Formula & Case & Method & Remark & Result \\
\hline
amorphous SiOCN with 11% H (modelled as Si40O40N18C10H14) & reaction Si-N + H2 → Si-H + H-N of one molecule with one Si-N bond, at the bond with the lowest transition state found & r2SCAN+rVV10 & barely checked against measurements; the glass is a bond-switching model; probably about 0.2 eV too low, to judge by coupled cluster on molecules & reaction barrier measured from the molecule's most stable state beside the bond 1.89 eV \\
amorphous Al2O3 with 7.2 OH per nm² & reaction Ru(tmm)(CO)3 → Ru(tmm)(CO)2* + CO (Ru(tmm)(CO)3 = tricarbonyl(trimethylenemethane)ruthenium) at a full inhibitor layer of acetylacetone (enol) (bound by Hacac + OH* → C5H7O2* + H2O; 3.6 per nm²), less one molecule per cell,, 1.11 nm² cell & r2SCAN+rVV10 & not checked against measurements; one patch of a glass that a learned potential made; the slab has a lower form & reaction energy to the adsorbed products, relative to the separated reactants 1.44 eV; ΔE$_{rxn}$ (separated reactants → separated products) 1.51 eV \\